Computed values

According to rev-vdW-DF2//r²SCAN+rVV10, the reaction O-H* + HfCl4 → O-HfCl3* + HCl at a full inhibitor layer of butanethiol (bound by BuSH + OH* → C4H9S* + H2O; 3.8 per nm²), less one molecule per cell, on hydroxylated monoclinic HfO2(-111), with 2.3 terminal OH and 2.3 bridging OH per nm² (1.31 nm² cell) (remark: not checked against measurements) has a ΔE, separated reactants → adsorbed products of -1.05 eV and a ΔEr for non-interacting reactants going to non-interacting products of -0.71 eV.